According to WC, Bi1 Na1 Sr1 (P6̄2m) has a formation enthalpy of -0.83 eV atom⁻¹.